Compound; Case; Method; Remark; Result
C at the Σ7 (321)[-111] symmetric tilt grain boundary in fcc Rh; one solute atom per 0.81 nm²; DFT-r2SCAN; "not checked against measurements; the host has moments that may be an artifact"; free surface segregation energy E_seg (bulk Rh interstitial reference, most stable site on either fracture surface, exothermic negative) -1.13 eV
N at the coincidence interface of Rh(111) with N-terminated wurtzite AlN(000-1); one solute atom per 0.75 nm², matched at 4:3 surface cells, rotated by 30°, AlN strained by -0.1% and -0.1%; DFT-r2SCAN; "not checked against measurements; an idealized interface, with no sites tried inside the AlN"; free-surface segregation energy from an interstitial site in bulk Rh (negative if bound), solute on the Rh fracture surface -2.22 eV
H at the coincidence interface of Rh(111) with TiN(001); one solute atom per 1.00 nm², matched at 16:11 surface cells, rotated by 4.3°, TiN strained by 2.4% and -0.8%; DFT-r2SCAN; "not checked against measurements; an idealized interface, with no sites tried inside the TiN; the host has moments that may be an artifact"; E_seg,FS (interstitial site in bulk Rh, solute on the TiN fracture surface, negative if favourable) -0.05 eV
interfacial B in the Rh(111)/Si₃N₄(0001) coincidence interface (beta polymorph of Si₃N₄); one solute atom per 1.56 nm², matched at 25:3 surface cells, rotated by 30°, Si3N4 strained by 2% and 2%; DFT-r2SCAN; "not checked against measurements; an idealized interface, with no sites tried inside the Si3N4; the host has moments that may be an artifact; may not be fully relaxed"; free-surface segregation energy from an interstitial site in bulk Rh (negative if bound), solute on the Rh fracture surface -0.36 eV
B at the Rh(111)/TaN(0001) coincidence interface with Ta-terminated WC-type TaN; one solute atom per 1.00 nm², matched at 16:13 surface cells, rotated by 13.9°, TaN strained by 1.5% and 1.5%; DFT-r2SCAN; "not checked against measurements; an idealized interface, with no sites tried inside the TaN; the host has moments that may be an artifact; the conductor would break within itself first"; E_seg,FS (interstitial site in bulk Rh, solute on the TaN fracture surface, negative if favourable) -0.09 eV